zincblende GaAs (space group #216), missing Ga atom neighboring a S-for-As substitution, charge 0, spin 1, about Cs symmetry, nucleus: As with 3 Ga at 2.44 to 2.46 Å, with the most spin, mean of 2 alike
functional: HSE06
remark: the ground state is unsure
quadrupole coupling constant e²qQ/h of ⁷⁵As: 80.8 MHz
η<sub>EFG</sub>: 0.25
∫(ρ↑ − ρ↓) dV over the atom's Voronoi cell: 0.449 electrons
s-projected spin magnetization within the atom's PAW sphere: 0.021 electrons
atomic p spin population ρ<sub>p</sub> (PAW sphere): 0.224 electrons